* tetragonal CsSn2I4Cl [No. 140]: r²SCAN magnetic moment per atom 0.00 μB per atom
* hexagonal sodium diselenide [No. 194]: r²SCAN ε∞ 5.05
* monoclinic Ag2MnHfS4 [No. 6]: r²SCAN+rVV10 maximum atomic magnetic moment μ_max 4.25 Bohr magnetons, saturation magnetisation μ_0M_s 0.00 T, energetic preference for ferromagnetism over the lowest-lying alternative ordering -19 meV per magnetic atom
* YBiTe [P4/nmm]: optB86b-vdW ρ 7.99 g cm⁻³, formation energy with respect to competing phases -34 meV per atom, total DOS at the Fermi energy 0.19 per eV per atom